Computed values

compound & system & method & remark & result \\
\hline
clean (110) surface of RuO2 & reaction H2S → SH* + H* (dissociative adsorption), 1.18 nm² simulation cell & r2SCAN+rVV10 & r2SCAN+rVV10's magnetism here may be an artefact & zero-point energy correction to the adsorption energy before reaction 0.09 eV; zero-point correction to ΔE_rxn, from the separated reactants to the product 0.16 eV \\
otherwise clean InAs(110) surface & reaction PH3(g) + Cl* → PH2* + HCl(g) (exchange with a surface group; the molecule's H atom bonds to the surface group's Cl atom, and the rest of the molecule stays on the surface) at a surface In atom, neighbouring As site occupied by H, cell area 1.57 nm² & r2SCAN+rVV10 & - & zero-point energy correction to the adsorption energy before reaction 0.07 eV; zero-point correction to ΔE_rxn, from the separated reactants to the separated products -0.03 eV \\
otherwise clean InN(10-10) surface & reaction AlCl3(g) + NH2* → NH(AlCl2)* + HCl(g) (exchange with a surface group; the two bonds swap partners) at a surface In atom, neighbouring N site occupied by H, cell area 1.61 nm² & r2SCAN+rVV10 & the surface rearranged as it relaxed & zero-point energy correction to the adsorption energy before reaction 0.03 eV \\
(010)-oriented β-Ga2O3 with a hydroxylated surface, 5.8 terminal and 5.8 bridge-bonded OH per nm² & reaction O-SnCl3* + H2O → O-SnCl2(OH)* + HCl (co-reactant's ligand exchange; following O-H* + SnCl4 → O-SnCl3* + HCl; the grafted Sn is bonded to one O and two OH of the surface), 1.37 nm² simulation cell & r2SCAN+rVV10 & - & zero-point energy correction to the adsorption energy before reaction 0.14 eV; zero-point correction to ΔE_rxn, from the separated reactants to the separated products -0.06 eV \\
OH-terminated α-cristobalite SiO2(101) with 4.9 OH nm⁻² as single silanols & reaction O-SnI3* + H2O → O-SnI2(OH)* + HI (co-reactant's ligand exchange; following O-H* + SnI4 → O-SnI3* + HI; the grafted Sn is bonded to one O of the surface), computational cell spanning 1.63 nm^2 & r2SCAN+rVV10 & - & zero-point energy correction to the adsorption energy before reaction 0.13 eV; zero-point vibrational energy (ZPVE) correction to the energy of reaction, from separated reactants to separated products -0.06 eV \\
H-passivated diamond(111), one H on each top C atom & etch step (*C)3CH + HCl(g) → (*C)3CCl + H2(g) (HCl replacing H), lateral cell size: 0.88 nm² & r2SCAN+rVV10 & - & ZPE correction to the reactant adsorption energy 0 eV; change in zero-point energy from isolated reactants to isolated products -0.21 eV \\
clean (100) surface of TiN & reaction SiH2(NEt2)2 → SiH2(NEt2)* + NEt2* (dissociative adsorption), 1.16 nm² simulation cell & r2SCAN+rVV10 & its electronic state is in doubt & zero-point energy correction to the adsorption energy before reaction 0.06 eV; zero-point correction to ΔE_rxn, from the separated reactants to the product -0.03 eV \\